DFT results

Within HSE06, a (1 1 0)-oriented surface of TlCuHfS₃ (thallium copper hafnium sulfide) in #63 (3.5 Å film) is found to have a mean nearest-neighbour distance of 2.372 Å, a film thickness measured between the outermost atomic centers of 2.139 Å and a minimum atomic pair distance r_min of 2.192 Å.
Within r2SCAN, the (001) surface of Rb2CuCl2Br2 in Cmce (3.6 Å film) is found to have a mean nearest-neighbour distance of 2.581 Å, a film thickness measured between the outermost atomic centers of 2.448 Å and a minimum atomic pair distance r_min of 2.237 Å.
The (10-10) surface of Fe5Si in P-3m1 (10.2 Å film) was studied in PBEsol, where its mean nearest-neighbour distance equals 2.344 Å, its film thickness measured between the outermost atomic centers equals 8.933 Å and its minimum atomic pair distance r_min equals 2.277 Å.
Within r2SCAN, a (10-10)-oriented surface of La₃BiSe₂ (lanthanum bismuth selenide) in #164 (3.8 Å film) is found to have a mean nearest-neighbour distance of 2.924 Å, a film thickness measured between the outermost atomic centers of 3.289 Å and a minimum atomic pair distance r_min of 2.850 Å.
Within r2SCAN, a (0 1 0)-oriented surface of Cu₄Al intermetallic in #11 (8.3 Å film) is found to have a mean nearest-neighbour distance of 2.535 Å, a film thickness measured between the outermost atomic centers of 6.420 Å and a minimum atomic pair distance r_min of 2.527 Å.
Within r2SCAN, a (1 0 0)-oriented surface of MgLu₂Ge₂ (magnesium lutetium germanide) in #127 (7.1 Å film) is found to have a mean nearest-neighbour distance of 2.725 Å, a film thickness measured between the outermost atomic centers of 5.810 Å and a minimum atomic pair distance r_min of 2.572 Å.
A (0 0 1)-oriented surface of Li₃Ba₂TaN₄ (lithium barium tantalum nitride) in #15 (9.6 Å film) was studied in HSE06, where its mean nearest-neighbour distance equals 2.088 Å, its film thickness measured between the outermost atomic centers equals 8.664 Å and its minimum atomic pair distance r_min equals 1.937 Å.
Within PBEsol, a (111) film of YbIn3 (about 8 Å thick, with Pb for the outermost In) is found to have a mean nearest-neighbour distance of 3.210 Å, a vertical height h between the lowest and highest atoms of 5.566 Å and a shortest interatomic distance between a substituted site and the remainder of the film of 3.223 Å.